DFT results

RhIr4 [I4/m] / r2SCAN+rVV10 / net magnetic moment μ 0.00 μB per atom
Tb2Ti2O7 [Fd-3m] / HSE06 (remark: 4f moments left out) / net magnetic moment μ 0.00 μB per atom
O₂RbY [R3̄m, No. 166] / HSE06 / calculated band gap E_g 5.16 eV
Ga₂Te₅ [I4/m, No. 87] / r2SCAN+rVV10 / volume 31.5 Å^3/atom
Na₂O₆TiU [R3, No. 146] / HSEsol / volume 13.1 Å^3/atom
Cu₂Hf₃Ir [P3̄m1, No. 164], (0001)-oriented surface / r2SCAN / surface formation energy 1.81 J/m^2
Y2SnI2 [R-3m] / r2SCAN+rVV10 / ΔE_f -1.32 eV per atom
C₄NbZr₃ [R3̄m, No. 166], single bismuth impurity atom / r2SCAN / enthalpy of solution of Bi 5.59 eV / solution energy of Bi referenced to its chemical potential at saturation 5.59 eV / change in crystal volume on incorporating a single bismuth impurity 11.0 Å³
BaIrSi [P4/nmm, No. 129] / r2SCAN+rVV10 / mass density 7.18 g/cm³ / decomposition energy (negative if stable) -30 meV/atom / electronic DOS g(E_F) 0.43 per eV per atom
CaS₃₂Y₁₆Zn₇ [P4̄3m, No. 215], (310)-oriented surface / r2SCAN / surface formation energy 0.69 J/m^2
FeRh₄ [I4/m, No. 87] / r2SCAN / modulus of rigidity (G) 123 GPa / Young's modulus 318 GPa
Cr3Si-type PtTi₃, (211)-oriented surface / r2SCAN / work function 3.69 eV
BiCu₃Se₄ [I4̄2m, No. 121] / r2SCAN / net magnetic moment μ 0.00 μB per atom
CdInY₂ [Fm3̄m, No. 225], (110)-oriented surface / r2SCAN / surface formation energy 1.04 J/m^2
Cu₂DyGe₂ [I4/mmm, No. 139] / PBEsol / mass density 8.90 g/cm³ / decomposition energy (negative if stable) -46 meV/atom / electronic DOS g(E_F) 0.23 per eV per atom
Al₄Ni₁₅V [R3̄m, No. 166] / r2SCAN / ΔE_f -0.39 eV per atom
Hf4AlSi [P4/mcc] / r2SCAN / net magnetic moment μ 0.00 μB per atom
Ba₄Nb₂O₁₂W [R3m, No. 160] / r2SCAN / ΔE_f -3.10 eV per atom
Ga₁₀La₂Ni [I4/mmm, No. 139] / r2SCAN+rVV10 / volume 18.7 Å^3/atom
AlLiS₂ [Pna2₁, No. 33], (010)-oriented surface / r2SCAN+rVV10 / surface formation energy 0.76 J/m^2
Ba₂CoO₅Y [P2₁/c, No. 14] / r2SCAN / ΔE_f -2.75 eV per atom
AlMgPd [P6₃/mmc, No. 194] / r2SCAN, harmonic / lowest optical phonon frequency ω_opt(Γ) in r2SCAN (< 0 if imaginary) 25 cm⁻¹ / r2SCAN maximum zone-center phonon frequency without the nonanalytic correction 365 cm⁻¹ / lowest wavenumber of the cell-doubling phonons calculated with r2SCAN (negative if imaginary) -45 cm⁻¹ / frequency of the most unstable phonon mode from r2SCAN (negative, or 0 if all modes are stable) -45 cm⁻¹ / highest lattice vibrational frequency from the r2SCAN meta-GGA 381 cm⁻¹
Tm3AsS2 [Immm] / r2SCAN / mass density 8.51 g/cm³ / decomposition energy (negative if stable) -2 meV/atom / electronic DOS g(E_F) 0.35 per eV per atom
Co₁₅Ho₂Mn₂ [R3̄m, No. 166], (101̄1)-oriented surface, slab: large / learned potential, on a structure that it relaxed and DFT didn't / machine-learning force field (MLFF) adsorption energy ΔE_ads of H at a geometry relaxed only with the MLFF -0.71 eV / machine-learning force field (MLFF) adsorption energy ΔE_ads of S at a geometry relaxed only with the MLFF -2.968 eV / ΔΔE_ads(H − S) with both relaxation and energies from a machine-learning interatomic potential and no DFT relaxation 2.26 eV